Task: estimate the r²SCAN result for Ta-doped Zn2SnO4 (P4122) with 6.25% of the Sn sites substituted (7.7×10²⁰ cm⁻³) (without spin-orbit coupling, periodic arrangement of neutral dopant atoms, undoped bulk r2SCAN cell dimensions) (remark: not checked against measurements).
Answer: penetration of the Fermi level into the conduction band of the impurity-free host with as many electrons in a uniform positive background 0.969 eV

Q: What does PBEsol ΔSCF on r2SCAN geometries give for an added N atom (bonded to 1 Al at 1.93 Å, 2 Hf at 2.05 to 2.06 Å and 1 Ti at 2.23 Å; 1.7 Å into the monoclinic HfO2(001) from the electrode's outer plane) at N on O's site (1.7 Å into the monoclinic HfO2(001) from the electrode's outer plane) in a stack of Ti3AlC(001)/monoclinic HfO2(001)/Ti3AlC(001) (remark: atoms' shifts narrowly missed their lab check; one small model of the interface; atoms move off their sites; the stack's own moments are left out; the oxide's binding energies are probably too high)?
A: The N 1s XPS peak position in binding energy (EF = 0, calibrated to one measured peak) is 396.82 eV.

Task: estimate the optB88-vdW//rev-vdW-DF2 result for the reaction Si2H6* → 2 SiH3* on Si-terminated PtSi(011) (axes b < a < c) precovered with 15.8 Si per nm² (lateral cell area: 1.58 nm²) (remark: the same calculation in rev-vdW-DF2 missed its lab check on clean surfaces' barriers; the search may have missed a lower arrangement of the layer).
Answer: activation energy from the adsorbed reactant 1.04 eV, transition-state energy referenced to the vapor-phase reactant 0.54 eV and difference in gas-referenced transition-state energy between the covered and clean surfaces (covered − clean) 0.34 eV

Q: What does G0W0@ωB97X-D3(BJ)//ωB97X-D3(BJ) give for gaseous BMe3(PH3) (name: trimethyl(phosphine)boron) (remark: not checked against measurements)?
A: The EB of occupied level 9 (numbered from the HOMO, degenerate levels grouped) is 21.3 eV, the EB of occupied level 10 (numbered from the HOMO, degenerate levels grouped) is 21.8 eV and the EB of occupied level 11 (numbered from the HOMO, degenerate levels grouped) is 22.9 eV.

Task: estimate the PBE0-D3(BJ)//ωB97X-D3(BJ) result for the gas-phase dissociative ionization e⁻ + S(NHMe)(NEtMe) → S(NEtMe) + NHMe⁺ (rearranged) + 2 e⁻ (remark: not checked against measurements).
Answer: thermochemical onset at 0 K 8.26 eV

Q: What does r2SCAN+rVV10 give for the band of the rock of CH3 bonded to C (mixed with the C-C stretch of CH3 bonded to C; rock of CH3 bonded to N; the lower in wavenumber of 2 such; 3 modes per cell) at the reacting site after the step Si-H* + Hf(NEtMe)4 → Si-Hf(NEtMe)3* + HNEtMe on Si(100)-(2×1), with one H on each dimer atom (1.2 nm² cell) (remark: the product may have lower forms)?
A: The assigned motion's contribution to the vibrational band is 32 %.

Q: What does rev-vdW-DF2 give for the reaction Al(hfac)(a) → Al(a) + hfac(a) on Cu(111) (hfac: hexafluoroacetylacetonate) (remark: this method puts whole depositions too far uphill)?
A: The reaction energy at infinite separation of the adsorbed species is 2.15 eV.

Q: What does r2SCAN-D4/SMD//B3LYP-D4 give for the aqueous cleavage of the Ga-As bond of Ga(OH)2(H2O)-AsH2 (a cluster model of GaAs) by acetic acid (3 further explicit waters, etchant at 1 mol/L, a path on which the metal first binds the new group) (remark: this method missed its lab check; includes the metal's uptake of water; the metal may hold too few waters)?
A: The G_rel of the 1st intermediate (intact bond, new metal-bound group other than H2O, T = 25 °C, referenced to separated reactants) is -24.5 kJ mol⁻¹ and the ΔG(separated reactants → TS2) at 25 °C (H transfer) is 40.3 kJ mol⁻¹.

Task: estimate the HSE06 on r2SCAN geometries result for an O atom (bonded to 1 In and 2 Ga; 3.32 Å from the defect) at interstitial H (charge -1; as a hydroxyl; nearest metals Ga at 2.6 Å, Ga at 2.7 Å, Ga at 2.8 Å, Ga at 2.9 Å and Ga at 3.0 Å) in amorphous In-Ga-O with In:Ga = 1:5 (remark: such values missed their lab check; a learned potential made the glass; metals trap two of the electrons, and in HSE06 such forms are almost never as stable as charge +1; includes a lasting rearrangement of the glass).
Answer: ¹⁷O quadrupolar coupling constant C_Q 3.69 MHz

Task: estimate the r²SCAN result for an O atom (bonded to 2 In and 1 Ga; 3.52 Å from the defect) at interstitial H (charge -1; as a hydroxyl; nearest metals Ga at 2.5 Å, Ga at 2.6 Å, In at 2.8 Å, Ga at 2.8 Å and Ga at 3.6 Å) in amorphous 1:4:1 indium-gallium-zinc oxide (remark: not checked against measurements; a learned potential made the glass; metals trap two of the electrons, and in HSE06 such forms are almost never as stable as charge +1; without the cell's charged background, about 0.2 eV higher per unit of positive charge; with the core hole its sign may differ).
Answer: O 1s binding energy shift without final-state effects, relative to the O average in the defect-free film -0.28 eV and O 1s binding energy shift in the initial-state approximation, relative to the same atom without the defect -0.10 eV

Task: estimate the HSE result for H interstitial in the interfacial region of Al2O3 on In-terminated (001) InP (0.3 Å into the InP from interface 2, the lower cation-terminated (001) face of InP against Al2O3, bonded to 1 O at charge +1, bonded to 1 O at charge -1) (remark: one site in one model).
Answer: net spin moment, q = +1 0.00 μB, shortest interatomic distance from the H atom to a bonded neighbour, O, charge state +1 0.962 angstrom and atomic charge of H in the intrinsic atomic orbital basis, charge state +1 0.38 e

Task: estimate the r2SCAN+rVV10 result for the band of the wag of NH2 bonded to Hf and Si (mixed with the rock of NH2 bonded to Si; the 3rd highest in wavenumber of 4 such; one mode per cell) at the reacting site after the step N-H* + HfBr4 → N-HfBr3* + HBr on β-Si3N4(0001) with 6.0 NH2 and 6.0 NH per nm² (1.5 nm² cell) (remark: such values missed their lab check in r2SCAN+rVV10; the product may have lower forms).
Answer: harmonic wavenumber 898 cm-1

Task: estimate the r2SCAN+rVV10//rev-vdW-DF2 result for MoBr4* + SiH3* → MoBr3* + SiH3Br* on the Mo/Si-terminated tetragonal MoSi2(110) surface (remark: this method puts whole depositions too far uphill).
Answer: reaction energy at infinite separation of the adsorbed species 0.67 eV

Task: estimate the BEEF-vdW + harmonic transition-state theory on rescaled rev-vdW-DF2 geometries and vibrations result for outward diffusion of B at the Al/Ru-terminated RuAl(110) surface (1.3 B atoms/nm², from its most stable site up to 2.15 Å deep to that on the surface) (remark: not checked against measurements).
Answer: base-10 logarithm of the rate constant in s⁻¹ at 200 °C 10.1, base-10 logarithm of the rate constant in s⁻¹ at 300 °C 10.6 and base-10 logarithm of the rate constant in s⁻¹ at 400 °C 11.0

Q: What does HSE06 on r2SCAN geometries give for an O atom (bonded to 1 Ga and 2 Zn; 3.38 Å from the defect) at an O vacancy (charge +2; the missing O was bonded to 4 Zn; nearest metals Zn at 1.8 Å, Zn at 2.1 Å, Zn at 2.4 Å, Zn at 2.5 Å and Ga at 3.0 Å) in amorphous Ga-Zn-O with Ga:Zn = 1:1 (remark: such values missed their lab check; a learned potential made the glass)?
A: The ¹⁷O quadrupolar coupling constant C_Q is 5.60 MHz.

Task: estimate the DD-RSH-CAM result for an Al(Sn) center in SnZn2O4 (space group P4122, No. 91) (remark: the host's gap may be too wide; this method missed its lab check).
Answer: transition level (+/-) above Ev 2.15 eV and transition level (+/-) below Ec 2.63 eV

Task: estimate the RPBE//r2SCAN+rVV10 result for the reaction H2 → H* + H* (dissociative adsorption) on pristine Pd(111) surface (lateral cell area of 1.05 nm²) (remark: not checked against measurements; its electronic state is in doubt).
Answer: binding energy before reaction (negative if bound) 0.04 eV, reaction energy with the separated reactants as the zero of energy, to the product -0.75 eV and E(product, best site found) − E(separated reactants) -0.80 eV

Task: estimate the r2SCAN molecular dynamics result for the Ga primary knock-on atom (PKA) in GaSb (space group F-43m, No. 216) (7.57 eV transferred to an atom coordinated to 4 Sb, single event, 144 atoms per cell, 0 K, initial momentum along [-1 1 0.2], 43° off the direction to a bonded atom, Ga lying 4.3 Å downrange at a lateral offset of 0.6 Å).
Answer: recoil atom kinetic energy after 5.19 fs 7.36 eV, recoil atom kinetic energy after 7.68 fs 7.13 eV, recoil atom kinetic energy after 12.8 fs 6.44 eV, recoil atom kinetic energy after 18.22 fs 5.55 eV, recoil atom kinetic energy after 27.2 fs 4.44 eV and recoil atom kinetic energy after 40.33 fs 4.03 eV

Q: What does RPBE give for W_Al substitution at the metastable configuration of the coincidence-site-lattice interface between RuAl(110) and O-terminated α-quartz SiO2(0001) (1.26 nm² of interface per solute atom, surface cell ratio 10:6, relative rotation 0°, residual SiO2 strain 1.1% / -1%) (remark: the same calculation in r2SCAN missed its lab check; an idealized interface, with no sites tried inside the SiO2; the partner has distorted; the clean interface may be only metastable; the host has moments that may be an artifact; the interface was relaxed in a higher electronic state; the conductor would break within itself first; the fracture surfaces are metastable; the bare oxygen-rich face may have a lower form)?
A: The Δ(2γ_int) per solute atom in the Rice-Wang model, solute on the RuAl fracture surface (negative = embrittling) is 0.07 eV.

Task: estimate the harmonic transition-state theory on RPBE//rev-vdW-DF2 result for the reaction SiH4* → SiH3* + H* on Si-terminated TaSi2(10-12) precovered with 7.9 CH3 per nm² (lateral cell area: 1.53 nm²) (remark: the surface itself rearranges; the layer rearranges into a higher form than its reference, and a lower one may exist; it may split as it lands; the layer has a lower arrangement that the search missed; the reactant is unbound in this method, so this means little).
Answer: base-10 logarithm of the forward reaction rate constant in s⁻¹ at 200 °C 10.8, base-10 logarithm of the forward reaction rate constant in s⁻¹ at 300 °C 11.3 and base-10 logarithm of the forward reaction rate constant in s⁻¹ at 400 °C 11.6

Task: estimate the rev-vdW-DF2 result for the band of the torsion of CH3 bonded to two Ru (one mode per cell) at the reacting site after the step AlMe3 → AlMe2* + Me* on bare Ru(0001) (1.0 nm² cell) (remark: not checked against measurements; the product may have lower forms).
Answer: surface-normal component of the infrared intensity per cell 0.0 km/mol

Q: What does PBEsol on r2SCAN geometries give for solute Sb atoms in ZrB2 (space group P6/mmm, No. 191) (chemical potentials bounded by the elemental phases or spontaneous vacancy formation, competing compounds not considered) (remark: not checked against measurements; may not be converged with the cell's size; this route is in doubt)?
A: The equilibrium activation energy for diffusion by the interstitial mechanism, relative to its most stable site (Zr-rich limit) is 10.25 eV and the equilibrium activation energy for diffusion by the interstitial mechanism, relative to its most stable site (B-rich limit) is 11.86 eV.

Q: What does r²SCAN give for a Zn atom (bonded to 4 O; 2.77 Å from the defect) at interstitial H (charge -1; as H on metal; nearest metals Zn at 1.7 Å, Zn at 1.9 Å, Zn at 2.5 Å, Zn at 2.8 Å and Zn at 3.1 Å) in amorphous 2:1:3 indium-gallium-zinc oxide (remark: not checked against measurements; a learned potential made the glass; usually not the lowest form at this charge; includes a lasting rearrangement of the glass; without the cell's charged background, about 0.2 eV higher per unit of positive charge; with the core hole its sign may differ)?
A: The Zn 1s binding energy shift without final-state effects, relative to the Zn average in the defect-free film is 0.20 eV and the Zn 1s binding energy shift in the initial-state approximation, relative to the same atom without the defect is -0.06 eV.

Q: What does HSE give for a Te(As)-v(Ga) pair in zinc-blende GaAs (space group F-43m, No. 216) (charge-state-specific ground-state geometry) (remark: the spin is unsure)?
A: The ΔE^f (q = 0, hydrostatic, ΔV/V0 = -1.5%) is -24 meV, the ΔE^f (q = 0, hydrostatic, ΔV/V0 = +1.5%) is 0 meV, the change in defect formation energy at -2% biaxial strain in the (001) plane, most favorable orientation, charge state 0 is -138 meV, the change in defect formation energy at +2% biaxial strain in the (001) plane, most favorable orientation, charge state 0 is -76 meV, the change in defect formation energy at -1% strain under uniaxial stress along [110] for charge state 0, most favorable orientation is -34 meV and the change in defect formation energy at +1% strain under uniaxial stress along [110] for charge state 0, most favorable orientation is -28 meV.